Calculated properties

Al3Ga5Te8 (P3m1)
functional: PET-OMat-S+D3(BJ) (machine-learned potential)
lowest optical phonon frequency at Γ (imaginary shown as negative): 11.37 cm-1

Ge2Si3Sn (P3m1), under biaxial strain of +1% in the (0001) plane
functional: PBEsol
lowest optical phonon frequency at Γ (imaginary shown as negative): 53.66 cm-1